bcc Mo Σ3(110) twist GB with Ru solute, occupying Mo lattice sites, 1.19 solutes per nm² by PBEsol + Landauer transport (remark: the same calculation in r2SCAN missed its lab check on pure metals' clean boundaries; may not be converged) -> specific resistance added to the clean boundary's -0.014 fΩ m², specific resistance 0.727 fΩ m², mean electron reflection probability 46.5 %, Landauer conductance per area 0.6399 ×10¹⁵ S/m²
Mo3Si in Pm-3n, substitutional vanadium impurity at the silicon site by DFT (r2SCAN) (remark: not checked against measurements) -> solution energy (against bulk V and bulk Si) 1.51 eV
SiHMe3 adsorbed on α-cristobalite SiO2(101) with 4.9 F per nm², coverage 0.61 per nm², intact by r2SCAN+rVV10 -> net Bader charge on the adsorbate 0.03 e, vacuum level shift on adsorption -0.19 eV
beta-Ga2O3, complex of an interstitial hydrogen atom and the gallium vacancy, 4-coordinate Ga site, mean Ga–O bond length 1.84 Å, spin-only moments 1 μB (charge +1) and 2 μB (charge 0), charge +1 in a higher-lying local minimum by HISS (remark: may be a broken-symmetry spin state; one charge is never the lowest (negative U); the spin is unsure) -> mass-weighted displacement ΔQ between the charge states (+1/0) 2.56 amu^½ Å, largest displacement of an atom between the charge states (+1/0) 0.18 Å
Si-I, complex of substitutional platinum and substitutional indium, most stable configuration of each charge state by DFT (r2SCAN) -> lowest principal value of the elastic dipole (positive if it expands the crystal) (charge 0) 2.1 eV, middle principal value of the elastic dipole (positive if it expands the crystal) (charge 0) 4.1 eV, highest principal value of the elastic dipole (positive if it expands the crystal) (charge 0) 12.3 eV
CH3* dissociation to CH2* + H* on the (110) face of Al-terminated D0₂₃ (ZrAl3-type) ZrAl3 by harmonic transition-state theory on r2SCAN+rVV10//rev-vdW-DF2 (remark: the same calculation in rev-vdW-DF2 missed its lab check on barriers) -> log10 of the forward rate constant in s⁻¹ (200 °C) -0.2, log10 of the forward rate constant in s⁻¹ (300 °C) 1.9, log10 of the forward rate constant in s⁻¹ (400 °C) 3.4, log10 of the backward rate constant in s⁻¹ (300 °C, per site at unit coverages) 0.3
ZrC in Fm-3m, interstitial boron atom, energetically preferred site, surrounded by 3 C and 1 Zr, B chemical potential from rhombohedral α-B by DFT (r2SCAN) (remark: not checked against measurements) -> solution energy (without zero-point energy) 2.55 eV
a-GaZnO (Ga:Zn = 2:1), O atom (neighbours Ga at 1.77 Å (which has 3 O), Ga at 1.93 Å (5 O), Ga at 2.08 Å (5 O); 2.64 Å from the defect) at an O vacancy (charge +1; the missing O was bonded to 2 Ga and 1 Zn; nearest metals Ga at 1.7 Å, Ga at 1.7 Å, Zn at 2.1 Å, Zn at 3.6 Å and Zn at 3.8 Å) by LAK on r2SCAN geometries (remark: not checked against measurements; a learned potential made the glass; this form is never the stable one in HSE06) -> isotropic ¹⁷O hyperfine coupling -23.0 MHz, principal ¹⁷O hyperfine value (smallest in size) -9.5 MHz, principal ¹⁷O hyperfine value (middle in size) -10.1 MHz, principal ¹⁷O hyperfine value (largest in size) -49.5 MHz
substitutional Zr_Hf defect at the (010) 180° domain wall of Pca2_1 Hf0.5Zr0.5O2, tetragonal pattern preserved, polar layers aligned, layered cation order alternating along c, ε = -1% biaxial ⊥ polar axis, q = 0, site (0, 0, 0) in the non-polar parent cell, 53 Å² of wall per defect, O kept within its cation tetrahedron during wall motion by LDA on r2SCAN+rVV10 geometries (remark: not checked against measurements) -> highest overall climb for the wall to pass the defect (easier direction) 0.055 eV, highest overall climb for the wall to pass the defect (harder direction) 0.063 eV
Co in P6_3/mmc, cleavage through a sheet of Ca on Co sites in the (0001) plane, Ca coverage 4.78 atoms nm⁻² or 1 per 4 primitive 1×1 cells, no net cell charge, cleavage through a 1.98 Å interlayer gap by r2SCAN+rVV10 on rescaled PBEsol geometries (remark: not checked against measurements) -> change in the rigid work of separation per Ca atom (from the pure crystal's) -0.94 eV, peak traction (in rigid separation, estimated at PBEsol's peak opening) 28.7 GPa, relative change in the peak traction (from the pure crystal's, estimated at PBEsol's peak opening) -22.2 %
zincblende GaAs, complex of a substitutional sulfur impurity at the arsenic site and a gallium-on-arsenic antisite, charge 0, spin 1/2, about C1 symmetry, nucleus: Ga with 1 Ga at 2.38 Å, 2 As at 2.47 to 2.49 Å and 1 S at 2.52 Å, 2.38 Å from the atom with the most spin by PBEsol on HSE06 geometries (remark: sensitive to the k-mesh; the isotropic part lacks core polarization) -> isotropic ⁶⁹Ga hyperfine coupling a -31.5 MHz, axial ⁶⁹Ga hyperfine coupling b (A∥ = a + 2b) 4.77 MHz
H-covered 4H-SiC(11-20), reaction CH4(g) + H* → CH3* + H2(g) (exchange with a surface group; the two bonds swap partners) at a surface Si atom, 1.07 nm² cell by HSE06-D3(BJ)//r2SCAN+rVV10 (remark: not checked against measurements) -> adsorption energy before reaction (negative if bound) -0.16 eV, reaction energy (from the separated reactants to the separated products) 0.30 eV, reaction energy (from the separated reactants to the adsorbed products, before desorption) 0.24 eV, desorption energy of the gaseous product 0.07 eV